{"compound": "C14H12O8S4", "space_group": "P-1", "system": "+1% uniaxial deformation along [001], cell otherwise fixed", "method": "r2SCAN+D3(BJ)", "average distance from each atom to its closest neighbor [angstrom]": 1.250, "smallest first-neighbour distance of sulfur [angstrom]": 1.737, "longest S–X distance (X = first-shell neighbor) [angstrom]": 1.758}
{"compound": "rubidium ytterbium selenide RbYbSe2", "space_group": "P63/mmc", "system": "constrained to the KYbSe2 lattice", "method": "GGA-PBEsol", "average distance from each atom to its closest neighbor [angstrom]": 2.914, "mean distance d_avg of the 6 nearest atoms from the Rb site [angstrom]": 3.278}
{"compound": "Sc2O3", "space_group": "Pbcn", "system": "on the lattice of In2O3", "method": "r²SCAN", "average distance from each atom to its closest neighbor [angstrom]": 2.121, "mean distance d_avg of the 6 nearest atoms from the Sc site [angstrom]": 2.199}
{"compound": "InScCS", "space_group": "P2/m", "system": "+1.5% uniaxial deformation along [001], cell otherwise fixed", "method": "r²SCAN", "average distance from each atom to its closest neighbor [angstrom]": 2.428, "smallest first-neighbour distance of sulfur [angstrom]": 2.692, "longest S–X distance (X = first-shell neighbor) [angstrom]": 2.832}
{"compound": "Rb2TaNbO6", "space_group": "Imm2", "system": "+3.38% shear strain between [010] and [100]", "method": "HSE", "average distance from each atom to its closest neighbor [angstrom]": 2.076, "smallest first-neighbour distance of oxygen [angstrom]": 1.855, "longest O–X distance (X = first-shell neighbor) [angstrom]": 2.007}
{"compound": "Nb3Al intermetallic", "space_group": "P4/mmm", "system": "+4.5% [110]/[001] shear strain", "method": "r²SCAN", "average distance from each atom to its closest neighbor [angstrom]": 2.776, "smallest first-neighbour distance of niobium [angstrom]": 2.772, "longest Nb–X distance (X = first-shell neighbor) [angstrom]": 3.394}
{"compound": "vanadium nickel germanide VNiGe", "space_group": "P-6m2", "system": "+3% [0001]/[1-100] shear strain", "method": "r²SCAN", "average distance from each atom to its closest neighbor [angstrom]": 2.426, "smallest first-neighbour distance of vanadium [angstrom]": 2.651, "longest V–X distance (X = first-shell neighbor) [angstrom]": 2.728}
{"compound": "ZrPt4Au4 intermetallic", "space_group": "I4/mmm", "system": "+1.5% [100]/[001] shear strain", "method": "r²SCAN", "average distance from each atom to its closest neighbor [angstrom]": 2.827, "smallest first-neighbour distance of gold [angstrom]": 2.838, "longest Au–X distance (X = first-shell neighbor) [angstrom]": 2.906}
{"compound": "Pt2Ir3Al5", "space_group": "P4/mmm", "system": "on the lattice of Pt2Ni3Al5", "method": "r²SCAN", "average distance from each atom to its closest neighbor [angstrom]": 2.547, "average first-shell bond length around the Ir site [angstrom]": 2.677}
{"compound": "CrPS3", "space_group": "C2/m", "system": "on the lattice of CrPSe3", "method": "rev-vdW-DF2", "average distance from each atom to its closest neighbor [angstrom]": 2.290, "mean distance d_avg of the 3 nearest atoms from the S site [angstrom]": 2.391}
{"compound": "Rh5Pt intermetallic", "space_group": "P-62m", "method": "r²SCAN", "average distance from each atom to its closest neighbor [angstrom]": 2.700, "lattice parameter a [angstrom]": 4.690, "cell parameter along the c axis [angstrom]": 4.421, "mean distance d_avg of the 12 nearest atoms from the Rh site [angstrom]": 2.707}
{"compound": "RuNi3 intermetallic", "space_group": "Pm-3m", "system": "constrained to the RuPd3 lattice", "method": "r²SCAN", "average distance from each atom to its closest neighbor [angstrom]": 2.741, "mean distance d_avg of the 12 nearest atoms from the Ni site [angstrom]": 2.741}
{"compound": "cesium selenide CsSe3", "space_group": "P-1", "system": "constrained to the CsS3 lattice", "method": "GGA-PBEsol", "average distance from each atom to its closest neighbor [angstrom]": 2.636, "average first-shell bond length around the Se site [angstrom]": 2.373}
{"compound": "molybdenum phosphide MoP", "space_group": "P63/mmc", "system": "+2% biaxial (0001) strain at constant perpendicular cell length", "method": "r²SCAN", "average distance from each atom to its closest neighbor [angstrom]": 2.485, "smallest first-neighbour distance of molybdenum [angstrom]": 2.485, "longest Mo–X distance (X = first-shell neighbor) [angstrom]": 2.485}
{"compound": "Al4NP2Sb", "space_group": "Pmm2", "system": "constrained to the Ga4NP2Sb lattice", "method": "r²SCAN", "average distance from each atom to its closest neighbor [angstrom]": 2.280, "average first-shell bond length around the Al site [angstrom]": 2.314}
{"compound": "Co3RuAl2 intermetallic", "space_group": "Cm", "system": "constrained to the Co3NiAl2 lattice", "method": "GGA-PBEsol", "average distance from each atom to its closest neighbor [angstrom]": 2.411, "mean distance d_avg of the 12 nearest atoms from the Ru site [angstrom]": 2.555}